Ba2Ca2BiSbO (I4mm) by r²SCAN+rVV10 → Ba 5p orbital occupancy per atom 6.0, VBM-referenced center of mass of the occupied Ba 5p partial DOS -13.41 eV, Bi 6s orbital occupancy per atom 1.8, VBM-referenced center of mass of the occupied Bi 6s partial DOS -9.75 eV, Bi 6p orbital occupancy per atom 4.9, VBM-referenced center of mass of the occupied Bi 6p partial DOS -1.21 eV